Calculated properties

Ir(acac)(CO)2 adsorbed on Ir(111) precovered with 7.4 O per nm², 1.61 nm² cell, acac: acetylacetonate by rev-vdW-DF2 => shortest iridium-iridium bond from adsorbate to surface 2.58 Å, closest C(ads)–Ir(surf) contact 1.98 Å, maximum C-C bond length within the adsorbate 1.50 Å, adsorbate Ir–O bond length 2.02 Å, longest C–O bond in the adsorbed species 1.30 Å, longest Ir–C bond in the adsorbed species 2.05 Å